VO2 in Cmcm, (110) surface, 14.0 Å film by r2SCAN -> magnetic moment 0.3 μB per atom